Calculated properties

CrPt (P63/mmc, no. 194), kelvin: 600 by PBEsol+DMFT at 600 K, paramagnetic → DMFT-calculated electronic gap of the paramagnet 0.0 eV, DMFT local moment m_loc on long timescales 4.1 Bohr magnetons, DMFT instantaneous local magnetic moment 4.21 Bohr magnetons
VMn2Sb3 (R-3c, no. 167) by r2SCAN → bulk modulus B 59 GPa
EuGa2Se4 (Cccm, no. 66) by r²SCAN+U, with Eu²⁺ and U = 5 eV → r2SCAN+U energy of the lowest unoccupied 4f state 10.1 eV, uppermost filled 4f level position calculated with r2SCAN + Hubbard U -0.4 eV
CsBaSF (P4/nmm, no. 129) by DD-r²SCANH with spin-orbit coupling → DD-r²SCANH E_g(min. direct) − E_g(fundamental) 0.00 eV
Ni4BeSi (P4/mmm) by r2SCAN → magnetic moment per atom 0.0 Bohr magnetons per atom
NbO2Br (Ama2) by r²SCAN+rVV10 → magnetic moment per atom 0.0 Bohr magnetons per atom
LiBiP2O7 (C2, no. 5) by r2SCAN → high-frequency dielectric constant ε_∞ (r2SCAN) 3.33
LiMg2AlGe2 (P-4m2) by r2SCAN → shear modulus 49 GPa, Young's modulus 114 GPa